DFT results

With r²SCAN, we obtain for an In atom (bonded to 5 O; 3.00 Å from the defect) at interstitial H (charge -1; as H on metal; nearest metals Ga at 1.5 Å, In at 3.0 Å, Ga at 3.2 Å, Ga at 3.4 Å and Ga at 3.5 Å) in low-density a-InGaZnO₄ model with ρ = 4.75 g·cm⁻³ (remark: such values missed their lab check, which had only other elements; a learned potential made the glass; usually not the lowest form at this charge) a quadrupole coupling C_Q of ¹¹⁵In of 227 MHz and a field-gradient asymmetry η of 0.81.